Simulation summary

Q: What does the study of a defect (r2SCAN, against HSE06's band edges, with one trapped carrier's self-interaction removed) give for an oxygen-site vacancy in inverse spinel Mg$_{2}$TiO$_{4}$ (Imma)?
A: The mid-gap defect formation energy in the most favourable chemical-potential limit is -1.35 eV.